First-principles data

* (010)-oriented Ca2In surface (Pnma), t_film = 8.0 Å: DFT-PBEsol surface energy γ 0.73 J/m²
* CoNi2PdSi8 (Pmm2): DFT-PBEsol mean atomic volume 13.5 Å³ per atom